Relaxed structures from a DFT study of an ordered monolayer of the sulfonic acid C12H26O3S (R-SO3H → RSO3* + H*, R = dodecyl, H* on a surface anion) on bare AlN(10-10)

They can include metastable forms, forms that only their symmetry keeps from distorting, and reference structures, such as a clean host or a free molecule. Many lattices were held, and may come from another functional. Learned potentials proposed many of the starting structures, and made any amorphous part.

A slab (16 Al, 12 C, 26 H, 16 N, 3 O and 1 S atoms), relaxed in rev-vdW-DF2 with the first 16 atoms held:
74
Lattice="-5.0804 2.9243 0 -0.3952 -5.8486 0 0 0 48" pbc="T T F"
N -4.994 -0.531 1
N -2.256 0.931 1
Al -4.17 -2.074 1.201
Al -1.432 -0.612 1.201
Al -1.557 -3.671 1.763
N -2.452 -1.996 1.84
Al -3.9 0.716 1.763
N -4.794 2.39 1.84
N -1.293 -4.165 3.64
N -3.636 0.221 3.64
Al -0.405 -5.829 3.68
Al -2.747 -1.443 3.68
Al -2.936 -4.384 4.512
Al -0.198 -2.921 4.512
N -3.832 -2.706 4.535
N -1.094 -1.244 4.535
Al -4.113 -2.179 6.34
Al -1.372 -0.727 6.349
N -5.01 -0.503 6.333
N -2.262 0.954 6.338
Al -1.565 -3.648 7.247
N -2.474 -1.983 7.233
Al -3.916 0.75 7.22
N -4.804 2.431 7.239
Al -2.707 -1.44 9.042
N -3.64 0.213 9.017
N -1.271 -4.158 9.102
Al -0.041 -0.015 9.064
N -3.809 -2.752 9.888
Al -0.227 -2.795 9.88
N -1.116 -1.224 9.895
Al -2.536 1.417 9.897
H -3.994 -2.463 10.857
O -4.744 -0.261 11.644
O -2.595 0.968 11.703
H -2.212 -1.606 12.209
S -3.615 0.219 12.53
H -3.709 -2.009 13.142
C -2.857 -1.311 13.059
O -4.06 1.009 13.645
H -1.275 -3.212 13.983
H -1.156 -0.679 14.249
C -2.091 -1.249 14.376
C -1.78 -2.687 14.815
H -2.731 -3.227 14.98
H -2.698 -0.737 15.143
H -5.091 -1.741 15.509
H -5.074 0.748 15.917
C -0.908 -2.778 16.064
C -0.519 -4.22 16.389
H -1.434 -4.826 16.542
H -1.442 -2.334 16.928
H -3.817 -3.333 17.075
H -3.769 -0.835 17.449
C -4.693 -1.425 17.612
C -4.322 -2.87 17.946
H -4.853 2.39 18.102
H -5.192 -0.965 18.487
H -2.182 0.933 18.662
H -2.497 -2.418 19.019
C -3.428 -2.996 19.179
C -2.678 1.408 19.531
H -3.609 0.832 19.7
H -3.931 -2.521 20.044
H -0.88 -0.604 20.189
H -1.251 -3.971 20.607
C -2.171 -4.571 20.759
C -1.388 -0.169 21.071
H -2.306 -0.768 21.216
H -2.68 -4.129 21.638
H -5.04 -2.638 22.181
C -0.489 -0.303 22.299
H -0.197 -1.351 22.477
H -0.999 0.061 23.206

A slab (16 Al, 12 C, 26 H, 16 N, 3 O and 1 S atoms), relaxed in rev-vdW-DF2 with the first 16 atoms held:
74
Lattice="-5.0804 2.9243 0 -0.3952 -5.8486 0 0 0 48" pbc="T T F"
N -4.994 -0.531 1
N -2.256 0.931 1
Al -4.17 -2.074 1.201
Al -1.432 -0.612 1.201
Al -1.557 -3.671 1.763
N -2.452 -1.996 1.84
Al -3.9 0.716 1.763
N -4.794 2.39 1.84
N -1.293 -4.165 3.64
N -3.636 0.221 3.64
Al -0.405 -5.829 3.68
Al -2.747 -1.443 3.68
Al -2.936 -4.384 4.512
Al -0.198 -2.921 4.512
N -3.832 -2.706 4.535
N -1.094 -1.244 4.535
Al -4.107 -2.188 6.349
Al -1.377 -0.718 6.343
N -5.006 -0.512 6.334
N -2.268 0.961 6.334
Al -1.567 -3.649 7.245
N -2.453 -1.972 7.235
Al -3.918 0.748 7.219
N -4.823 2.42 7.239
Al -2.78 -1.482 9.049
N -3.624 0.219 9.015
N -1.29 -4.17 9.099
Al -5.437 -2.899 9.068
Al -3.001 -4.296 9.865
N -3.836 -2.696 9.908
N -1.08 -1.282 9.877
Al -5.239 0.001 9.898
H -1.247 -0.988 10.849
O -2.468 0.76 11.584
O -4.813 -0.025 11.733
S -3.539 0.225 12.5
H -4.298 2.379 12.956
O -3.097 -0.932 13.232
H -2.265 -3.503 13.531
C -3.882 1.587 13.604
C -3.004 -3.773 14.306
H -4.66 1.225 14.298
H -3.271 -2.821 14.792
H -1.812 0.136 14.9
H -0.34 -4.069 14.99
C -1.978 1.136 15.336
C -1.038 -4.163 15.846
H -1.183 -3.137 16.241
H -2.674 0.991 16.185
H -4.936 2.713 16.529
H -3.436 -1.467 16.578
C -0.395 -5.034 16.925
C -4.137 -1.568 17.429
H -1.094 -5.139 17.779
H -4.285 -0.542 17.821
H -3.368 -3.466 18.133
H -1.443 -1.855 18.159
C -3.499 -2.434 18.516
C -2.152 -1.903 19.008
H -4.197 -2.518 19.371
H -2.276 -0.859 19.356
H -4.566 0.739 19.744
H -1.444 -3.792 19.789
C -1.542 -2.743 20.131
C -0.179 -2.238 20.606
H -2.242 -2.77 20.989
H -0.279 -1.199 20.976
H -4.538 -1.219 21.328
H -2.556 0.367 21.316
C -4.634 -0.181 21.7
C -3.268 0.33 22.158
H -0.243 -3.155 22.564
H -3.344 1.352 22.567
H -2.831 -0.313 22.938

A slab (40 Al, 24 C, 52 H, 40 N, 6 O and 2 S atoms), relaxed in rev-vdW-DF2 with the first 40 atoms held:
164
Lattice="-13.2937 -1.4621 0 -0.3952 -5.8486 0 0 0 48" pbc="T T F"
N -5.389 -6.379 1
N -13.207 -4.917 1
N -2.651 -4.917 1
N -10.469 -3.455 1
N -7.731 -1.993 1
Al -12.383 -6.46 1.201
Al -9.645 -4.998 1.201
Al -6.907 -3.536 1.201
Al -4.17 -2.074 1.201
Al -1.432 -0.612 1.201
N -10.665 -6.383 1.84
Al -4.295 -5.133 1.763
N -7.927 -4.92 1.84
Al -12.113 -3.671 1.763
Al -1.557 -3.671 1.763
N -5.19 -3.458 1.84
Al -9.376 -2.209 1.763
N -13.008 -1.996 1.84
N -2.452 -1.996 1.84
Al -6.638 -0.747 1.763
N -4.031 -5.627 3.64
N -11.849 -4.165 3.64
N -1.293 -4.165 3.64
N -9.112 -2.703 3.64
N -6.374 -1.241 3.64
Al -10.961 -5.829 3.68
Al -0.405 -5.829 3.68
Al -8.223 -4.367 3.68
Al -5.485 -2.905 3.68
Al -2.747 -1.443 3.68
N -12.045 -7.092 4.535
Al -5.674 -5.846 4.512
N -9.308 -5.63 4.535
Al -2.936 -4.384 4.512
N -6.57 -4.168 4.535
Al -10.754 -2.921 4.512
Al -0.198 -2.921 4.512
N -3.832 -2.706 4.535
Al -8.017 -1.459 4.512
N -1.094 -1.244 4.535
N -5.392 -6.362 6.331
N -13.227 -4.895 6.337
N -2.66 -4.885 6.336
Al -6.851 -3.644 6.344
N -10.482 -3.437 6.328
N -7.748 -1.968 6.344
Al -1.373 -0.717 6.343
Al -12.327 -6.568 6.352
Al -9.585 -5.114 6.351
Al -4.1 -2.194 6.35
Al -7.033 -6.566 7.211
N -10.676 -6.356 7.228
Al -4.302 -5.103 7.223
N -7.927 -4.893 7.25
Al -12.134 -3.64 7.224
N -5.217 -3.437 7.235
Al -9.413 -2.183 7.218
N -13.038 -1.963 7.24
N -2.452 -1.967 7.238
Al -1.569 -3.648 7.259
N -4.02 -5.622 9.024
N -11.845 -4.162 9.013
Al -13.642 -7.279 9.072
Al -10.962 -5.848 9.087
Al -8.256 -4.409 9.077
N -1.298 -4.168 9.121
Al -5.422 -2.923 9.061
N -9.115 -2.736 9.068
Al -2.774 -1.475 9.053
N -6.357 -1.266 9.065
Al -8.096 -1.339 9.659
N -12.037 -7.085 9.889
Al -5.634 -5.878 9.893
N -9.308 -5.646 9.898
Al -13.452 -4.377 9.908
Al -3.006 -4.293 9.901
N -6.551 -4.212 9.905
Al -10.823 -2.848 9.881
N -3.833 -2.69 9.89
N -1.084 -1.266 9.888
H -6.671 -3.939 10.894
H -1.238 -0.977 10.865
O -10.713 -3.514 11.623
O -5.25 -6.096 11.694
O -3.042 -5.003 11.701
O -13.018 -4.42 11.715
H -11.141 -6.313 11.925
S -4.297 -5.247 12.511
S -11.748 -4.16 12.499
H -2.93 -2.218 12.743
C -11.156 -5.778 12.894
H -9.048 -5.318 12.97
O -4.918 -4.049 13.02
H -8.878 -1.948 13.044
H -1.528 -1.267 13.32
H -11.961 -6.217 13.509
C -9.816 -5.777 13.618
C -2.535 -1.63 13.591
O -12.001 -3.378 13.683
H -1.548 -4.228 13.908
C -3.448 -0.444 13.878
C -9.033 -1.366 13.975
H -6.918 -1.035 14.334
H -4.431 -0.77 14.264
H -7.24 -3.503 14.393
H -9.882 -5.169 14.539
H -9.883 -1.855 14.486
H -3.402 -5.598 14.611
H -0.407 -3.094 14.628
C -1.38 -3.583 14.793
C -2.455 -2.499 14.858
C -7.795 -1.462 14.862
H -3.447 -2.952 15.04
H -13.114 -1.653 15.053
C -7.495 -2.901 15.285
H -8.417 -3.349 15.709
H -2.244 -1.849 15.731
H -8.34 -6.685 15.762
H -5.739 -5.006 15.784
H -12.467 -6.335 15.876
H -5.457 -2.531 15.914
C -13.415 -6.901 15.977
C -1.28 -4.443 16.056
H -11.812 -3.522 16.101
H -2.228 -4.989 16.235
C -6.371 -3.014 16.312
C -6.051 -4.458 16.694
H -1.147 -3.786 16.939
H -6.975 -4.958 17.044
C -11.72 -2.961 17.048
H -10.785 -2.371 16.958
H -10.528 -5.453 17.068
H -3.835 -0.664 17.126
H -6.643 -2.444 17.221
C -12.905 -2 17.172
H -0.547 -1.124 17.266
H -4.072 -4.016 17.449
C -4.969 -4.583 17.765
C -10.416 -4.918 18.034
H -9.471 -4.345 17.956
H -8.814 -1.61 18.032
C -4.574 -6.029 18.063
H -12.819 -1.413 18.108
C -11.585 -3.946 18.208
H -12.526 -4.523 18.311
H -2.364 -2.231 18.426
H -5.075 -0.75 18.378
H -5.318 -4.096 18.697
H -2.592 -5.588 18.817
H -8.162 -6.351 18.948
C -8.724 -1.051 18.979
C -3.484 -6.169 19.126
H -11.237 -6.519 19.231
C -10.296 -5.942 19.163
H -11.462 -3.393 19.16
C -2.684 -1.773 19.381
H -3.574 -2.346 19.703
H -8.662 -1.787 19.796
H -3.832 -5.712 20.073
H -10.195 -5.409 20.127
H -0.666 -1.375 20.105
C -1.572 -1.919 20.418
H -1.293 -2.974 20.568
H -1.884 -1.512 21.393

A slab (40 Al, 24 C, 52 H, 40 N, 6 O and 2 S atoms), relaxed in rev-vdW-DF2 with the first 40 atoms held:
164
Lattice="-1.9475 10.235 0 -7.8182 1.4622 0 0 0 48" pbc="T T F"
N -2.256 0.931 1
N -7.336 3.856 1
N -4.598 5.318 1
N -1.861 6.78 1
N -6.941 9.704 1
Al -6.512 2.313 1.201
Al -3.774 3.775 1.201
Al -1.037 5.237 1.201
Al -6.117 8.161 1.201
Al -3.379 9.623 1.201
Al -1.162 2.178 1.763
N -4.794 2.39 1.84
N -2.057 3.852 1.84
Al -6.243 5.102 1.763
Al -3.505 6.564 1.763
N -7.137 6.777 1.84
N -4.399 8.239 1.84
Al -8.585 9.489 1.763
Al -5.847 10.951 1.763
N -9.48 11.163 1.84
N -0.898 1.683 3.64
N -5.979 4.608 3.64
N -3.241 6.07 3.64
N -8.321 8.994 3.64
N -5.583 10.456 3.64
Al -0.01 0.019 3.68
Al -5.09 2.944 3.68
Al -2.352 4.406 3.68
Al -7.433 7.33 3.68
Al -4.695 8.792 3.68
Al -2.541 1.465 4.512
N -6.175 1.681 4.535
N -3.437 3.143 4.535
Al -7.621 4.389 4.512
Al -4.884 5.851 4.512
N -8.517 6.067 4.535
Al -2.146 7.314 4.512
N -5.78 7.529 4.535
N -3.042 8.991 4.535
Al -7.226 10.238 4.512
N -2.264 0.952 6.342
Al -6.459 2.206 6.339
N -7.35 3.884 6.328
N -4.604 5.345 6.337
N -1.886 6.801 6.341
Al -6.052 8.048 6.346
N -6.954 9.721 6.324
Al -3.71 3.669 6.35
Al -0.982 5.127 6.355
Al -3.319 9.501 6.352
Al -1.177 2.231 7.218
N -4.812 2.403 7.223
Al -6.256 5.14 7.214
N -7.142 6.813 7.232
Al -8.605 9.509 7.216
Al -5.869 10.966 7.207
N -9.486 11.192 7.23
N -2.081 3.896 7.255
Al -3.515 6.575 7.277
N -4.418 8.255 7.259
N -0.884 1.669 9.047
Al -5.043 2.967 9.025
N -5.973 4.605 9.006
N -8.32 8.989 9.015
Al -2.001 10.209 9.046
N -3.254 6.069 9.148
Al -7.477 7.288 9.052
Al -4.621 8.778 9.087
N -5.587 10.423 9.06
Al -2.325 4.393 9.159
Al -2.602 1.577 9.697
N -6.164 1.674 9.837
Al -7.653 4.471 9.84
Al -7.259 10.253 9.841
N -3.447 3.125 9.905
Al -4.925 5.816 9.944
N -8.491 6.055 9.904
Al -2.151 7.386 9.926
N -5.775 7.512 9.915
N -3.022 8.989 9.93
H -6.287 1.997 10.806
H -5.942 7.805 10.89
O -7.132 3.842 11.536
O -7.268 9.856 11.649
O -1.528 7.07 11.696
O -5.192 5.361 11.754
H -1.979 9.738 12.018
H -7.705 6.347 12.391
S -6.238 4.575 12.517
S -8.426 9.391 12.523
C -9.395 10.813 12.973
H -4.084 10.473 13.233
C -7.318 5.777 13.256
H -6.758 1.305 13.437
H -1.191 2.968 13.386
H -3.286 8.104 13.403
O -5.673 3.672 13.481
H -1.985 5.314 13.65
O -7.924 8.727 13.69
H -6.683 6.427 13.879
C -2.723 8.92 13.891
C -8.467 5.135 14.042
C -3.677 10.078 14.186
H -4.289 0.941 14.502
C -1.614 4.76 14.531
H -5.386 8.821 14.609
H -1.173 0.675 14.657
H -3.395 3.534 14.724
H -4.064 5.938 14.83
H -2.317 8.514 14.834
H -8.064 4.557 14.893
H -1.056 5.492 15.139
C -4.828 9.643 15.095
C -2.813 4.252 15.328
C -5.798 10.773 15.437
C -3.721 5.414 15.745
H -6.345 1.671 15.795
H -3.289 1.377 15.89
H -7.468 9.497 15.926
H -5.549 4.293 15.991
H -4.41 9.223 16.031
H -6.114 6.768 16.12
H -2.468 3.709 16.23
H -3.123 6.157 16.311
C -6.917 10.337 16.383
C -4.937 5.003 16.575
C -5.95 1.224 16.73
H -0.7 0.833 17
C -5.801 6.189 17.013
H -1.775 8.702 17.097
H -5.409 2.043 17.242
H -7.645 5.07 17.198
H -8.238 7.518 17.326
H -6.471 9.941 17.316
H -4.597 4.45 17.472
H -5.193 6.886 17.622
C -9.062 10.995 17.605
C -7.044 5.776 17.804
C -0.296 0.406 17.94
H -2.877 1.443 18.187
C -7.926 6.953 18.226
H -3.928 9.335 18.336
H -7.582 2.699 18.442
H -1.939 4.351 18.414
H -2.561 6.784 18.502
H -8.665 10.565 18.544
H -6.733 5.211 18.704
H -7.327 7.66 18.833
C -3.402 10.179 18.825
C -1.349 5.071 19.015
C -2.462 1.053 19.136
C -2.245 6.245 19.413
H -1.932 1.902 19.606
H -4.094 5.106 19.637
H -6.095 9.978 19.598
H -2.999 9.774 19.773
H -1.037 4.522 19.924
H -1.654 6.97 20.003
C -5.549 10.827 20.044
H -4.33 1.399 20.226
C -3.478 5.819 20.21
H -4.114 6.682 20.464
H -5.165 10.493 21.022
H -3.19 5.326 21.153
